DFT results

crystal	space group	method	result
LaSc	P4/mmm	r2SCAN	Drude plasma energy ħΩ_p 4.38 eV; rms band velocity at the Fermi level 4.57 ×10⁵ m/s; resistivity–mean free path product (ρλ) 12.2 ×10⁻¹⁶ Ω m²; minimum plasma frequency 4.06 eV; maximum plasma energy ħω_p 4.52 eV; ρ × λ (best axis) 11.2 ×10⁻¹⁶ Ω m²
CuZn	Pnma	r2SCAN	wavelength of the dip in R(λ) 430 nm; dip reflectance 33 %
PbYbCuSe3	Cmcm	r2SCAN	mean atoms-in-molecules (AIM) basin volume for Pb 25.0 Å^3; mean atoms-in-molecules (AIM) basin volume for Yb 15.2 Å^3; mean atoms-in-molecules (AIM) basin volume for Cu 14.0 Å^3; mean atoms-in-molecules (AIM) basin volume for Se 30.2 Å^3
K2FePu3O12	C2/m	r2SCAN+U	V/N 15.7 Å3/atom